Calculated properties

## RuIr4Co3 (P2), +4.5% shear strain between [001] and [010]
GGA-PBEsol results
magnetic moment per atom: 0.41 μB/atom